r²SCAN+rVV10 run on dried amorphous SiO2, with strained, exposed Si and 1.4 free OH per nm², reaction O-H* + PH3 → O-PH2* + H2, 1.45 nm² cell (remark: one patch of a glass that a learned potential made; other bonds change too; the slab has a lower form) finished: H-H separation at the saddle point (bond formed in the reaction) = 1.01 Å, P–O separation at the saddle point for the bond that forms = 2.04 Å, d_TS(O–H) of the bond cleaved in the reaction = 1.20 Å, d_TS(P–H) of the bond cleaved in the reaction = 1.76 Å, lower bound on the magnitude of the imaginary vibrational frequency at the transition state = 1491 cm^-1